Computed values

formula  space group  system  measured  functional  remark  surface formation energy [J m-2]
Ag₃Al₄ (100)  C2/m, No. 12  11.4 Å film  -  PBEsol  -  1.14
rock salt yttrium monobismuthide (001)  Fm3̄m, No. 225  15.6 Å film  -  PBE  doubtful: it includes the strain energy of another functional's geometry  0.45
B1 silver monochloride (001)  -  10.9 Å film  -  LDA  doubtful: it includes the strain energy of another functional's geometry  0.35
face-centered cubic titanium (110)  -  5.7 Å film  Ti (P63/mmc): mean surface energy 1.7 J/m²  r2SCAN  -  2.04
YNaOS (112̄0)  P3m1, No. 156  8.5 Å film  -  PBE  doubtful: it includes the strain energy of another functional's geometry  0.40
Ni2Cu5  C2/m  (001) surface, 14.9 Å film  -  WC  doubtful: it includes the strain energy of another functional's geometry  2.18
FeCoNi (100)  I4mm, No. 107  4.9 Å film  -  r2SCAN  doubtful: it includes the strain energy of another functional's geometry  2.53
Ag₃In (100)  C2/m, No. 12  5.0 Å film  -  PET-OMat-S (machine-learned potential)  -  0.58
ordered Si₁.₅Ge₀.₅C (100)  Imm2, No. 44  9.7 Å film  -  r2SCAN  doubtful: it includes the strain energy of another functional's geometry  1.45
CaLi₂ (100)  I4/mmm, No. 139  17.1 Å film  -  PBEsol  -  0.54
AlGaN2  P3m1  (11-20) surface, 7.9 Å film  -  PBE  -  1.91
C49 titanium disilicide (100)  Cmcm, No. 63  5.3 Å film  -  SevenNet-0 (machine-learned potential)  -  1.66
CoNi2Si6  I4/mmm  (100) surface, 5.7 Å film  -  PBEsol  -  1.75
PtGeO3  Cc  (010) surface, 5.9 Å film  -  MACE-MPA-0 (machine-learned potential)  -  1.13
PbGe (112̄0)  P3m1, No. 156  7.8 Å film  -  PBEsol  -  0.41
α-beryllium monoxide (112̄0)  -  10.8 Å film  -  PBE  -  1.93
Ti3O2  R-3c  (10-11) surface, 6.3 Å film  -  r2SCAN  doubtful: it includes the strain energy of another functional's geometry  1.90
NiAs-type PtSb  P63/mmc  (10-10) surface, 14.6 Å film  -  WC  doubtful: it includes the strain energy of another functional's geometry  0.87
Ga₃N₂As (100)  I4̄m2, No. 119  5.3 Å film  -  PBE+D3(BJ)  doubtful: it includes the strain energy of another functional's geometry  1.17
MgAg (110)  Pm3̄m, No. 221  11.4 Å film  -  revPBE  -  0.86
NbO₂ (niobium(IV) oxide)  C2/m, No. 12  (001) surface, 6.3 Å film  -  PET-OMAD-S (machine-learned potential)  -  1.01
TiTaNbC₃ (010)  Imm2, No. 44  4.4 Å film  -  PBEsol  -  2.03
CoNbO₄ (100)  C2/m, No. 12  17.3 Å film  -  PBEsol+U  doubtful: it includes the strain energy of another functional's geometry  1.42
rutile (titanium(IV) oxide)  -  (101) surface, 7.4 Å film  TiO2 (rutile, P42/mnm): mean surface energy 2.2 J/m² (surface enthalpy)  AM05  doubtful: it includes the strain energy of another functional's geometry  1.21